Formula & Space group & System & Method & Computed E$_{gap}$ [eV] \\
\hline
Hf$_{4}$S$_{5}$Se$_{2}$Te & Cm, no. 8 & - & GW (G0W0 from r2SCAN) & 1.35 \\
HfIn$_{5}$Rh & P4/mmm, no. 123 & - & LDA+U+SOC & 0.00 \\
O$_{4}$PdPtRb$_{2}$ & Amm2, no. 38 & - & PBEsol+DMFT & 0.00 \\
Al$_{2}$CoO$_{8}$S & Cmmm, no. 65 & +1.6% (001) biaxial strain & HSE12s & 1.69 \\
PtS$_{6}$SnZr & P3m1, no. 156 & under biaxial strain of +1% in the (0001) plane, other dimensions fixed & revTPSS & 0.78 \\
Ca$_{3}$MgN$_{2}$P$_{2}$Zn$_{2}$ & Pm, no. 6 & - & DD-r2SCANH & 1.66 \\
Hf$_{3}$O$_{8}$Zr & I-42m, no. 121 & - & r2SCAN & 5.04 \\
MoNbTe$_{4}$ & Amm2, no. 38 & +1.6% [100] uniaxial strain & HSE06 & 0.00 \\
Ag$_{2}$Ga$_{2}$SSe$_{3}$ & Fmm2, no. 42 & - & HSE06 & 1.08 \\
C$_{5}$H$_{5}$N$_{3}$Te & P-1, no. 2 & - & HSE06+D3 & 2.00 \\
AsGa$_{3}$PSb & P3m1, no. 156 & P3m1 site ordering, fraction of unlike pairs = 8% & HSE06 & 0.25 \\
Ba$_{2}$O$_{6}$PbTa & P4/mmm, no. 123 & - & optB86b-vdW & 0.00 \\
Sr2AgTl & P21/m & - & HSE06 & 0.00 \\
C$_{14}$H$_{24}$N$_{2}$NiO$_{15}$P$_{4}$ & C2/c, no. 15 & - & M08-SO & 6.62 \\
Al$_{4}$CuNiRh$_{2}$ & Amm2, no. 38 & 20 GPa & PBEsol & 0.00 \\
CsLaCdSe3 & Cmcm & on the lattice of CsLaCdTe3 & HSE06 & 2.78 \\